Formula  Space group  Case  Functional  Remark  Result
hydrogenated amorphous silicon carbide (SiC:H) with 42% H (modelled as Si40C44H60)  -  reaction Si-C + HBr → Si-Br + H-C of one molecule with one Si-C bond, at one 1.92 Å bond picked as typical, with the attacked Si bonded to 4 C, and the leaving C to 2 H and 2 Si at angles of 103°, 109° and 120° to the bond  transition-state theory on r²SCAN+rVV10  not checked against measurements; the glass is a bond-switching model; other bonds change too; the highest of 2 saddles; a higher saddle may lie on the way; no tunnelling or back reaction  log10 of the prefactor in s⁻¹ (including the zero-point term, 25 °C) 13.9; log10 of the rate constant in s⁻¹ (once the molecule is beside the bond, 400 °C) 11.1; log10 of the rate per bond in s⁻¹ (in equilibrium with the gas at 1 bar, 400 °C) -21.1; log10 of the prefactor in s⁻¹ (including the zero-point term, 400 °C) 13.4; log10 of the rate constant in s⁻¹ (once the molecule is beside the bond, 900 °C) 12.0; log10 of the rate per bond in s⁻¹ (in equilibrium with the gas at 1 bar, 900 °C) -10.0
ferroelectric Pca2_1 ZrO2(001) film sandwiched between O-terminated RuO2(100) electrodes under short-circuit conditions  -  8 cation planes thick, rutile RuO2 strained to fit the film, abrupt single-domain model, polarization counted from cubic fluorite, polarized from bottom to top, with one O moved from the film's outermost layer into the electrode at the bottom interface, one per 80 Å², neutral cell  PBEsol on r²SCAN+rVV10 geometries  the same calculation in r2SCAN+rVV10 missed its lab check; an electrode reconstructed; an energy is sensitive to spin; includes a change in the film far from the defect; the film's middle turned into the tetragonal phase  energy to move that O into the electrode 4.61 eV
ruthenium segregated at the Mo(110)∥Ti(0001) coincidence interface  -  one solute atom per 1.05 nm², matched at 15:14 surface cells, rotated by 0.4°, Ti strained by 1.4% and -0.6%  RPBE  not checked against measurements; an idealized interface, with no sites tried inside the Ti; the partner has distorted; may depend strongly on the coverage  segregation energy from a substitutional site in bulk Mo (negative if bound) (most stable site) -2.18 eV
α-Ga2O3 (R-3c) with Zr on 3.12% of the Ga sites (1.3×10²¹ cm⁻³)  -  periodic array of neutral dopants, at the undoped r2SCAN lattice, no spin-orbit coupling  LAK on r²SCAN geometries  not checked against measurements  band velocity relative to the undoped band's (corrected for the array's band folding, at the Fermi surface) 0.94; spectral weight kept by the unfolded band (at the Fermi surface) 92 %; share of the band on Zr (at the Fermi surface) 3.6 %; share of the band on the replaced atom before doping (at the Fermi surface) 1.7 %
pristine (0001) facet of α-phase Al2O3  -  C atom (bonded to 3 H and Al, and to Al of the surface) of intact adsorbed AlMeCl2, coverage 0.73 per nm²  HSE06 ΔSCF on r²SCAN+rVV10 geometries  its lab check passed, but had no case like this  core-level C 1s binding energy (from the vacuum level of the adsorbate-free surface, calibrated to one measured line) 289.58 eV
HfO2  Pca21  Mg on Hf's site next to Sc on Hf's site, charge 0, spin 1/2, about C1 symmetry, nucleus: Sc with 6 O at 2.02 to 2.26 Å, part of the defect, 4.17 Å from the atom with the most spin  r²SCAN on HSE06 geometries  a lower, rearranged state exists; the electron may be partly the host's own  net spin on the atom (in its Voronoi cell) 0.000 electrons
H interstitial in amorphous In-Al-Zn-O (In:Al:Zn = 3:1:2)  -  154-atom sample no. 4  HSE06 (relaxed in HSE06) + transition-state theory with r²SCAN prefactors  a learned potential made the glass; the activation energy is too high, to judge by measurements on In-Ga-Zn oxides  activation energy of the defect's diffusivity (charge +1, 100 to 400 °C) 1.40 eV; log10 of the diffusivity's Arrhenius prefactor in cm²/s (charge +1, 100 to 400 °C) -1.9
hexagonal zirconium diboride (ZrB2)  P6/mmm, no. 191  cleavage along the (11-20) plane, AlB2-type structure, cut between atomic planes 1.58 Å apart, with Zr and B outermost on both sides  RPBE on rescaled r²SCAN geometries  not checked against measurements  relaxed work of separation (both faces together, in the 1×1 cell) 6.49 J/m²; rigid work of separation (both faces together, unrelaxed) 6.82 J/m²; peak traction (in rigid separation, estimated at r2SCAN's peak opening) 52.8 GPa
w-aluminum nitride  -  vacant N site paired with Al-site Si (VN–SiAl), charge -3, spin 1/2, about Cs symmetry, nucleus: N with 4 Al at 1.88 to 1.93 Å, 3.8 Å from the atom with the most spin, mean of 2 alike  PBEsol on HSE06 geometries  -  isotropic ¹⁴N hyperfine coupling a 10.7 MHz; axial ¹⁴N hyperfine coupling b (A∥ = a + 2b) 1.57 MHz; quadrupole coupling eQVzz/h of ¹⁴N 0.07 MHz; net spin on the atom (in its Voronoi cell) 0.035 electrons
Ru  P63/mmc  ordered alloy with V on 1 of 16 Ru sites, neutral Ru15V cell of symmetry P-6m2  r2SCAN  -  mean lattice constant a (of the host's cell) 2.701 Å; mean lattice constant c (of the host's cell) 4.264 Å
O vacancy with Mg in place of Hf beside it near the interface of amorphous HfO2 on amorphous SiO2  -  1.2 Å into the amorphous HfO2 from interface 1  HSE06  one site in one model; a metastable level; the glass itself may hold the carrier; a nearby site is lower; a lower state of another sort isn't counted; this method missed its lab check  transition level above valence band of amorphous HfO2 (0/-1) 5.26 eV
α-cristobalite SiO2(101) with 4.9 single silanols per nm²  -  reaction O-SiMe2(OMe)* + H2O → O-SiMe2(OH)* + MeOH (co-reactant's ligand exchange; following O-H* + SiMe2(OMe)2 → O-SiMe2(OMe)* + MeOH; the grafted Si is bonded to one O of the surface), 1.63 nm² cell  HSE06-D3(BJ)//r²SCAN+rVV10 with a ωB97M-V cluster correction  r2SCAN+rVV10 missed its lab check on barriers; a higher saddle may lie on the way  activation barrier (from the adsorbed state) 1.48 eV; transition-state energy (relative to the separated reactants) 0.70 eV; reverse barrier (from the adsorbed products) 1.50 eV